Computed values

rev-vdW-DF2 predicts that CO adsorbed on bare θ-TaN(0001), ending in Ta (coverage 1.12 per nm², intact) (remark: the surface is metastable, as it has a lower form) has a shortest bond from adsorbate C to surface Ta of 2.01 Å.